Simulation summary

According to transition-state theory on HSE06-D3(BJ)//r²SCAN+rVV10, the etch step (*O)2SiF2 + Cl2(g) → (*O)SiClF2 + *OCl (Cl2 breaking the Si-O back bond; once the site has reacted with 1 HF) on a-SiO₂ with 4.1 F/nm² (Si site, starting bonds (Å): F 1.56, F 1.57, O 1.60, O 1.60, cell 1.45 nm²) (remark: r2SCAN+rVV10 missed its lab check on barriers; a lower path may exist; one patch of a glass that a learned potential made; one site of one small amorphous model; the surface is metastable, as it has a lower form) has a common logarithm of the reaction frequency per free site in s⁻¹ at 25 °C, gas supplied at 1 Torr of -54.8, a common logarithm of the reaction frequency per free site in s⁻¹ at 250 °C, gas supplied at 1 Torr of -30.7, a common logarithm of the reaction frequency per free site in s⁻¹ at 600 °C, gas supplied at 1 Torr of -17.8, a log10 of the first-order rate constant in s⁻¹ for reaction of the adsorbed reactant at 25 °C of -49.4, a log10 of the first-order rate constant in s⁻¹ for reaction of the adsorbed reactant at 250 °C of -23.5 and a log10 of the first-order rate constant in s⁻¹ for reaction of the adsorbed reactant at 600 °C of -9.7.